Computed values

crystal & symmetry & case & functional & remark & defect formation energy [eV] \\
\hline
Ga7P6Sb & R3m, rhombohedral & neutral missing Ga atom (v(Ga)) (site 4 of 7), 42-atom cell, from the pure elements & GGA-PBEsol & doubtful & 3.93 \\
TiPt4S3Se7 & P3m1, trigonal & neutral missing Se atom (v(Se)) (site 1 of 7), 45-atom cell, from the pure elements & rVV10 & - & 1.61 \\
V3Mo2Pd & P4/mmm & neutral Pd vacancy, 24-atom cell, from the pure elements & HSE & doubtful: it includes the strain energy of another functional's geometry & 2.41 \\
Zr3IrRhNiAl3 & P3, trigonal & neutral Zr-on-Al antisite (Zr(Al)), 27-atom cell, from the pure elements & r²SCAN & - & 1.53 \\
ZrMoN2 & P31m & neutral Mo vacancy (6-fold site), 36-atom cell, from the pure elements & AM05 & doubtful: it includes the strain energy of another functional's geometry & 4.16 \\
In2Sb2SeTe5 & Cm, monoclinic & neutral Te-on-In antisite (Te(In)) (6-fold site), 30-atom cell, from the pure elements & HSE06+D3(BJ) & doubtful: it includes the strain energy of another functional's geometry & 1.43 \\
K3Cu3As2 & R-3m, rhombohedral & neutral missing K atom (v(K)) (18-fold site), 32-atom cell, from the pure elements & LDA & doubtful: it includes the strain energy of another functional's geometry & 1.69 \\
BeZnS2 & Pna2_1, orthorhombic & neutral missing Be atom (v(Be)), 32-atom cell, from the pure elements & PET-OMat-S+D3(BJ) (machine-learned potential) & - & 4.70 \\